First-principles data

DFT-r2SCAN gives Mn₃NiSb₄ (space group #194) a formation energy of -0.18 eV/atom.